Calculated properties

| formula | space group | system | functional | remark | result |
|---|---|---|---|---|---|
| NiSi | Pnma | substitutional Zr impurity at the Ni site (Zr_{Ni}) | r²SCAN | not checked against measurements | formation energy relative to that of Zr's most stable site (extreme Ni-rich limit, where a native defect costs no energy) 2.87 eV; formation energy relative to that of Zr's most stable site (extreme Si-rich limit, where a native defect costs no energy) 0.00 eV; formation energy relative to that of Zr's most stable site (chemical potentials midway between their two extremes) 0.76 eV |
| MoSi₂ | I4/mmm | substitutional Zr impurity at the Mo site (Zr_{Mo}) | r²SCAN | not checked against measurements | formation energy relative to that of Zr's most stable site (extreme Mo-rich limit, where a native defect costs no energy) 2.91 eV; formation energy relative to that of Zr's most stable site (extreme Si-rich limit, where a native defect costs no energy) 0.00 eV; formation energy relative to that of Zr's most stable site (chemical potentials midway between their two extremes) 0.00 eV |
| TiSi2 | Fddd | Zr on Si's site, with a the shortest axis and c the longest | GGA-PBEsol | not checked against measurements | formation energy relative to that of Zr's most stable site (extreme Ti-rich limit, where a native defect costs no energy) 0.21 eV; formation energy relative to that of Zr's most stable site (extreme Si-rich limit, where a native defect costs no energy) 5.50 eV; formation energy relative to that of Zr's most stable site (chemical potentials midway between their two extremes) 2.85 eV |
| CoSi₂ | Fm3̄m | off-center Zr_Co | RPBE | not checked against measurements | formation energy relative to that of Zr's most stable site (extreme Co-rich limit, where a native defect costs no energy) 1.78 eV; formation energy relative to that of Zr's most stable site (extreme Si-rich limit, where a native defect costs no energy) 0.64 eV; formation energy relative to that of Zr's most stable site (chemical potentials midway between their two extremes) 1.10 eV |
| CuAl2 | I4/mcm | off-center Zr on Al's site | r²SCAN | not checked against measurements; a host atom left its site as it relaxed | formation energy relative to that of Zr's most stable site (extreme Cu-rich limit, where a native defect costs no energy) 0.00 eV; formation energy relative to that of Zr's most stable site (extreme Al-rich limit, where a native defect costs no energy) 0.00 eV; formation energy relative to that of Zr's most stable site (chemical potentials midway between their two extremes) 0.00 eV |